First-principles data

* As3Se3O2 (I4/mmm): optB88-vdW density of states within about 0.4 eV of the Fermi level 0.102 states/eV per atom
* As1 Sb2 Te1 (C2/m, no. 12): r2SCAN density of states within about 0.4 eV of the Fermi level 0.548 states/eV per atom, shear modulus (Hill average) 14.46 GPa, Young's modulus (Hill average) 40.26 GPa, highest zone-centre vibration of the computed cell 146.0 cm⁻¹, energy relative to the R-3m order 29.93 meV/atom, Poisson's ratio (Hill average) 0.392
* Ni12 Si7 Ti2 (P-3, no. 147): PBEsol density of states within about 0.4 eV of the Fermi level 0.575 states/eV per atom
* ScB12 (Fm-3m), at 4.5 GPa: SCAN density of states within about 0.4 eV of the Fermi level 0.076 states/eV per atom
* As2 Ga2 N1 Sb1 (P3m1, no. 156): r2SCAN+D4 density of states within about 0.4 eV of the Fermi level 0.270 states/eV per atom
* Cr4BC (P4/mbm): r2SCAN density of states within about 0.4 eV of the Fermi level 0.776 states/eV per atom, shear modulus (Hill average) 177.3 GPa, Young's modulus (Hill average) 450.2 GPa, elastic constant C11 565.8 GPa, elastic constant C12 196.4 GPa, elastic constant C13 225.1 GPa
* O6 Pd1 Ta2 (Cmmm, no. 65): vdW-DF3-opt1 density of states within about 0.4 eV of the Fermi level 0.403 states/eV per atom, energy relative to the P42/mnm order 39.78 meV/atom
* Ga1 Ge1 Mn16 (C2/m, no. 12): HSEsol density of states within about 0.4 eV of the Fermi level 0.548 states/eV per atom
* Cr1 Ni9 Rh2 (P4/mmm, no. 123): r2SCAN density of states within about 0.4 eV of the Fermi level 1.162 states/eV per atom, spin polarisation near the Fermi level -36.57 %, shear modulus (Hill average) 100.4 GPa, Young's modulus (Hill average) 258.9 GPa, elastic constant C11 287.7 GPa, elastic constant C12 164.1 GPa
* B2 Ti3 Zr1 (P-1, no. 2), +1.5% biaxial (100) strain at constant perpendicular cell length: HSE06 density of states within about 0.4 eV of the Fermi level 0.453 states/eV per atom, energy relative to the unstrained cell 7.442 meV/atom, mean in-plane stress, positive in tension 5.494 GPa
* Ag2 Au2 Ti7 Zr1 (I4mm, no. 107): r2SCAN density of states within about 0.4 eV of the Fermi level 0.679 states/eV per atom
* Ag1 Au2 Pd7 Sn2 (Cm, no. 8): r2SCAN density of states within about 0.4 eV of the Fermi level 0.400 states/eV per atom